At the HSE level, V_Si-B_Si in Si-I (charge 0, spin 1/2, about Cs symmetry, nucleus: Si with 4 Si at 2.36 Å, 5.89 Å from the atom with the most spin) (remark: the isotropic part lacks core polarization) shows a ²⁹Si A-tensor principal component of least magnitude of -10.0 MHz, a ²⁹Si hyperfine parameter A2 (principal values ordered by magnitude) of -10.5 MHz and a ²⁹Si A-tensor eigenvalue of greatest magnitude of -15.0 MHz.